Task: estimate the rev-vdW-DF2 result for the reaction Ir(cod)(Cp)* → Ir(cyclo[CCH2CH2CHCHCH2CH2CH])(Cp)* + H* on Ir(211) precovered with 5.5 H per nm² (1.82 nm² cell, cod: 1,5-cyclooctadiene) (remark: this method missed its lab check on clean surfaces' barriers; an adsorbate's ring lies on the surface, and has nearly left its metal; the barrier may be far too high, as the path may not begin at the reactant's lowest pose).
Answer: activation barrier from the adsorbed reactant 0.53 eV

Q: What does optB88-vdW//rev-vdW-DF2 give for the surface reaction OH(ads) → H(ads) + O(ads) on Co/Si-terminated CoSi2(110) (remark: the same calculation in rev-vdW-DF2 missed its lab check)?
A: The activation barrier from the adsorbed reactant is 0.85 eV.